Simulation summary

Compound	Space group	System	Method	Remark	Result
methylated amorphous SiO2 (a model of SiOCH), with 2.8 Si-CH3 and 1.4 OH per nm²	-	reaction benzotriazole → C6H4N3* + H* (by N-H scission, opening one of the surface's Si-O bonds), 1.45 nm² cell, gas at 10 Pa	transition-state theory on ωB97M-V//r2SCAN+rVV10	r2SCAN+rVV10 missed its lab check on sticking probabilities; one patch of a glass that a learned potential made; the product can fall back, so it assumes a further step that takes 1 s; the slab may have a lower form; with estimated vibrations	log₁₀ of the net reaction rate per surface site (s⁻¹) at 150 °C, side reactions ignored -24.6; log₁₀ of the net reaction rate per surface site (s⁻¹) at 250 °C, side reactions ignored -22.7; log₁₀ of the net reaction rate per surface site (s⁻¹) at 350 °C, side reactions ignored -21.5; log₁₀ of the net reaction rate per surface site (s⁻¹) at 450 °C, side reactions ignored -20.6
zinc-blende gallium arsenide	F-43m	barium incorporated on the gallium sublattice (Ba_Ga), 1×10²⁰ cm⁻³ defects in the -1 charge state, Ba displaced from the lattice site on relaxation, without phonon–carrier scattering	PBEsol (partly with r2SCAN force constants) + T-matrix and Boltzmann transport	the same calculation in r2SCAN missed its lab check on dopants that give free carriers; the defect's scattering is probably a little low; from a small supercell, whose images affect the defect strongly; rough, as an atom is too loosely held to be harmonic	average rate of phonon scattering by defects at 0.5 THz from bond-stiffness changes alone 120 ns⁻¹; average rate of phonon scattering by defects at 1 THz from bond-stiffness changes alone 17 ns⁻¹; average rate of phonon scattering by defects at 1.5 THz from bond-stiffness changes alone 110 ns⁻¹; average rate of phonon scattering by defects at 2 THz from bond-stiffness changes alone 93 ns⁻¹; average rate of phonon scattering by defects at 3 THz from bond-stiffness changes alone 71 ns⁻¹; average rate of phonon scattering by defects at 4 THz from bond-stiffness changes alone 56 ns⁻¹
amorphous TiO2 with 4.1 OH/nm²	-	inhibitor layer of butanethiol (bound by BuSH + OH* → C4H9S* + H2O), 1.46 nm² supercell	optB88-vdW//r2SCAN+rVV10	r2SCAN+rVV10 missed its lab check on layers' densities and losses; one patch of a glass that a learned potential made	reaction energy per additional molecule on increasing the coverage from 0 to 0.7 nm⁻² -0.30 eV; reaction energy per additional molecule on increasing the coverage from 0.7 to 1.4 nm⁻² -0.04 eV; reaction energy per additional molecule on increasing the coverage from 1.4 to 2 nm⁻² -0.12 eV
a-InGaZnO4 at a low density of 5.53 g/cm³	-	Zn atom (bonded to 4 O; 2.52 Å from the defect) at interstitial H (charge +1; as a hydroxyl; nearest metals Zn at 2.5 Å, In at 2.6 Å, In at 2.6 Å, In at 2.7 Å and Ga at 2.9 Å)	HSE06 on r2SCAN geometries	such values missed their lab check; a learned potential made the glass	⁶⁷Zn quadrupolar coupling constant C_Q -9.5 MHz
the reaction MoOCl3* + Si* → MoOCl2* + SiCl* on Mo(110)	-	-	harmonic transition-state theory on optB88-vdW//rev-vdW-DF2	the same calculation in rev-vdW-DF2 missed its lab check on barriers	log10 of the forward rate constant in s⁻¹ at 200 °C, per site at unit coverages -0.3; log10 of the forward rate constant in s⁻¹ at 300 °C, per site at unit coverages 2.0; log10 of the forward rate constant in s⁻¹ at 400 °C, per site at unit coverages 3.6; log10(k_rev/s⁻¹) at 300 °C, per site at unit coverages 5.2
H/Si(100)-(2×1) (1 ML, one H per dimer atom)	-	Cl atom (in Cl3Ga; bonded to Ga, and to Si of the surface) of reacted GaCl3 (inserted into a surface Si-Si bond), at a coverage of 0.85/nm²	HSE06 ΔSCF on r2SCAN+rVV10 geometries	its lab check passed, but had no case like this; other products may be lower	Cl 2p3/2 binding energy (referenced to the vacuum level of the adsorbate-free surface, calibrated to one measured line) 204.44 eV
O interstitial in amorphous In-Ga-Zn-O (In:Ga:Zn = 1:3:6)	-	site where the 0 charge state forms a peroxide anion, one O coordinated to three Zn at 1.92, 1.95 and 2.24 Å, the other to two Zn at 1.98 and 2.10 Å	HSE06 (relaxed in HSE06)	a learned potential made the glass; not checked against measurements, and a related check on crystals missed; one site in one model; includes a lasting rearrangement of the glass	transition level ε(-/0) measured down from the CBM 0.67 eV; transition level ε(2-/-) measured down from the CBM 1.56 eV; transition level ε(2-/0) measured from the VBM 1.79 eV; acceptor ionization energy (-/0) 2.24 eV; transition level ε(2-/-) measured from the VBM 1.34 eV
outward diffusion of H at the Si-terminated CoSi2(111) surface	-	the most weakly bound atom of an adsorbed layer of 10.1 H atoms/nm² (5 per cell), with the others left on the surface, from its most stable site 2.58 to 5.16 Å deep to that up to 2.58 Å deep	rev-vdW-DF2	not checked against measurements; the thin clean slab is slightly more stable with its upper planes slid	overall electronic energy barrier (w/o ZPVE) 0.28 eV; ZPE-corrected barrier minus uncorrected barrier -0.02 eV; pre-exponential factor at 300 °C 7.7e+12 s⁻¹
Bi-substituted SnO2 (P42/mnm, Sn-site dopant fraction x = 4.17%, N_Bi = 1.1×10²¹ cm⁻³)	-	non-SOC calculation, ordered array of neutral impurities, host at its undoped r2SCAN lattice constants	LAK on r2SCAN geometries	not checked against measurements; its carriers are neither clearly free nor bound; the conduction band edge is ill-defined	dopant-induced energy shift of the lowest level arising from conduction-band-edge splitting in the majority-spin channel -1.093 eV; percentage spectral weight in the lowest-lying majority-spin level of the split conduction band bottom 46 %; energy shift upon doping of the second-lowest majority-spin level of the split conduction band minimum 0.645 eV; spectral weight of the second-lowest level into which the conduction band edge splits (majority spin) 53 %
wurtzite ZnO with 8.33% Ca on the cation sublattice	-	stress-free, single Zn44Ca4O48 special quasirandom structure, collective polarization reversal through the hexagonal-BN-like intermediate	DFT-PBEsol	the same calculation in r2SCAN+rVV10 missed its lab check; real films switch at far lower fields	intrinsic switching field from the maximum slope of the energy path, forward 16.5 MV/cm; intrinsic coercive field for backward switching, from the steepest slope of the energy path 16.6 MV/cm
gaseous WCp(CO)2	-	name: dicarbonyl(cyclopentadienyl)tungsten	B2GP-PLYP-D3(BJ)//ωB97X-D3(BJ)	a ground state's spin is unsure	E_elec(S = 1/2) − E_elec(S = 3/2) -0.10 eV
the reaction Ru(dmpd)* + O* → Ru(CH3C(CH)CHC(CH2)CH3)* + OH* on Ru(0001)	-	dmpd: 2,4-dimethylpentadienyl	r2SCAN+rVV10//rev-vdW-DF2	the same calculation in rev-vdW-DF2 missed its lab check	activation energy relative to the separately adsorbed reactants 2.08 eV
the gas-phase reaction ZrCpMe3 → ZrCpMe2 + Me	-	-	PBE0-D3(BJ)	-	Zr-C bond distance to the departing ligand in the reactant complex 2.234 Å; total Wiberg-Mayer bond index to the leaving ligand 0.85; compliance-based force constant of the bond that breaks 171 N/m; net charge on the dissociating ligand in the undissociated reactant from Bader analysis -0.57 e; unrelaxed electronic dissociation energy 355 kJ mol⁻¹
monoclinic hafnium oxide	P21/c	hydrogen-hydrogen pair (H_i–H_i), charge -1, spin 1/2, about Ci symmetry, nucleus: O with 4 Hf at 2.13 to 2.24 Å, 4.08 Å from the atom with the most spin, mean of 2 alike	r2SCAN on HSE06 geometries	this charge is never the stable one	¹⁷O NQCC -0.61 MHz; atomic spin population (Voronoi partitioning) 0.007 electrons
Mn-doped tetragonal (P42/nmc) ZrO2 with Mn on 6.25% of cation sites and compensating vacancies on 3.12% of O sites	-	fully relaxed, single Zr30Mn2O62 SQS	HSE06 on r2SCAN+rVV10 geometries	not checked against measurements	top of the occupied states relative to that of the polar Pca2_1 phase, anion-aligned 0.00 eV; CBM position referenced to the CBM of the polar Pca21 phase, using anion alignment 0.48 eV
electron-induced dipolar dissociation of gaseous CoFCl2 into Cl⁻ and CoFCl⁺	-	-	r2SCAN-D4//ωB97X-D3(BJ)	not checked against measurements	minimum energy thermochemically required for the reaction at 0 K 9.25 eV
amorphous Ga-Zn oxide (Ga:Zn = 1:1)	-	Zn atom (neighbours O at 1.99, 2.05, 2.06 and 2.21 Å; H at 1.72 Å; nearest metal Zn at 2.91 Å; 1.72 Å from the defect) at interstitial H (charge -1; as H on metal; nearest metals Zn at 1.7 Å, Zn at 1.8 Å, Ga at 2.5 Å, Zn at 3.1 Å and Ga at 3.3 Å)	LAK on r2SCAN geometries	such values missed their lab check; a learned potential made the glass; usually not the lowest form at this charge	⁶⁷Zn quadrupolar coupling constant C_Q 24.5 MHz; quadrupolar asymmetry parameter η_Q 0.11
porous organosilicate glass (SiCOH) with two methyl groups to three Si (modelled as Si27C18O45H54)	-	one HCl molecule, at one cell's lowest site, centred 3.08 Å from the nearest atom of the undisturbed glass, closest contact H to O 1.89 Å	r2SCAN+rVV10	not checked against measurements; the glass is a bond-switching model	E(host + dissolved gas) − E(host) − E(free gas) -0.42 eV; zero-point vibrational energy (ZPVE) correction to the solution energy 0.05 eV
the reaction Ir(CH2CHCH2)(CO)3* → Ir(CH2CHCH2)(CO)2* + CO* on Al/Ir-terminated IrAl(110)	-	-	rev-vdW-DF2	this method missed its lab check	E_a from the adsorbed reactant 0.51 eV; apparent activation energy relative to the gas-phase reactant -3.10 eV
an O vacancy in amorphous In-Ga oxide (In:Ga = 1:1)	-	180-atom sample no. 3	r2SCAN + transition-state theory	a learned potential made the glass; not checked against measurements; corrected for the glass's own relaxation	log D (base 10, D in cm²/s) for the +2 charge state at 100 °C -24.3; log D (base 10, D in cm²/s) for the +2 charge state at 200 °C -19.3; log D (base 10, D in cm²/s) for the +2 charge state at 300 °C -16.1; log D (base 10, D in cm²/s) for the +2 charge state at 400 °C -13.8
TiN(111) with a full monolayer of O at the next-layer N lattice sites and 1/3 ML H bonded to O	-	reaction H2 → H* + H*, 0.93 nm² supercell	r2SCAN+rVV10	-	H-O distance at the transition state (a bond that the reaction forms, shorter of two) 0.97 Å; H-O distance at the transition state (a bond that the reaction forms, longer of two) 1.63 Å; H-H distance at the transition state, for a bond that the reaction breaks 2.28 Å; lower bound on the imaginary frequency of the transition state 543 cm⁻¹
Cu(111) at a terrace loading of 1.1 I/nm²	-	etch step *CuI + *I → CuI2(g) (the Cu is an adatom, and takes I from the terrace), 0.88 nm² surface cell	rev-vdW-DF2//r2SCAN+rVV10	not checked against measurements	reaction energy to the adsorbed products, before desorption -0.16 eV
the gas-phase dissociation InBr3(OMe2)⁺ → InBr2(OMe2) + Br⁺	-	-	ωB97M-V//ωB97X-D3(BJ)	not checked against measurements	dissociation energy (T = 0 K) 5.67 eV
gaseous B(iPr)Cl2	-	name: dichloro(isopropyl)borane	B2GP-PLYP-D3(BJ)//ωB97X-D3(BJ)	not checked against measurements	AEA 0.10 eV; vertical electron detachment energy of the anion 1.17 eV
sublimation 1/2 Al2(NHtBu)2(NMe2)4(s) → AlC8H22N3(g)	-	molecular crystal, space group P21/c, Z = 2 in the primitive cell	r2SCAN+rVV10//rev-vdW-DF2	the same calculation in rev-vdW-DF2 missed its lab check on differences between like compounds	vibrationless sublimation energy Δ_subE at 0 K 199.0 kJ mol⁻¹; subl. enthalpy (298 K, ΔE_static − 2RT approximation) 194.0 kJ mol⁻¹
β-Si3N4	P63/m	Ge on Si's site, charge 0, atom: Si with 4 N at 1.72 to 1.74 Å, 3.1 Å from the defect	DFT (r2SCAN)	-	ground-state q_Bader(Si) 3.11 e; Δq_Bader(Si) relative to the pristine bulk 0.00 e
SiH2OC(CF3)(CHC(CF3)(O))* → SiHOC(CF3)(CHC(CF3)(O))* + H* on Ir(111)	-	-	RPBE//rev-vdW-DF2	a pose with a barely broken bond is lower; no saddle was found on the path	barrier along the proposed path, relative to the adsorbed reactant 0.00 eV
germanium dangling bond back-bonded to three germanium atoms near the interface of GeO2 with Ge(001) (model #2)	-	2.3 Å into the Ge from interface 1, total charge 0, reaction: Ge• + H2 → Ge-H + H	DFT (r2SCAN)	one path at one site in one model; the released atom ends up bonded, not free; not checked against measurements	formation energy of the initial state from the neutral dangling bond and gas-phase H2 0.07 eV; saddle-point energy relative to the neutral dangling bond and H2 at infinite separation 1.18 eV; ΔE_rxn (separated reactants → separated products) 1.52 eV
CpH adsorbed on Ni-terminated δ-Ni2Si(100) (axes b < a < c)	-	-	rev-vdW-DF2	-	ΔZPE_ads 0.04 eV; q_Bader(ads) -0.18 e; change in work function due to adsorption of one adsorbate per 1.05 nm² -0.68 eV; largest harmonic frequency of the adsorbed species 3100 cm⁻¹
tetragonal (P42/nmc) Hf0.5Zr0.5O2 co-doped with La on 12.5% and Ce on 6.25% of the cation sites, with compensating vacancies on 3.12% of the O sites	-	fully relaxed, single Hf13Zr13La4Ce2O62 SQS	hybrid DFT (HSE06)	not checked against measurements; the tetragonal cell is distorted, and is tetragonal only on average	shortest edge length of the pseudo-cubic unit cell 5.180 Å; length of the middle pseudocubic axis 5.182 Å; longest cell edge in the pseudocubic setting 5.223 Å